Simulation summary

When NbTiN2 (P4/mmm) (-1% biaxial strain in the (100) plane) is calculated with rev-vdW-DF2, the calculated electronic band gap is 0.00 eV.